[r2SCAN on HSE06 geometries] monoclinic ZrO2 [P21/c], Rh on Zr's site, charge -2, spin 1/2, about C1 symmetry (remark: this charge is never the stable one): N↑ − N↓ summed over all O atoms = 0.16 electrons, N↑ − N↓ summed over all Rh atoms = 0.81 electrons, N↑ − N↓ summed over all Zr atoms = 0.03 electrons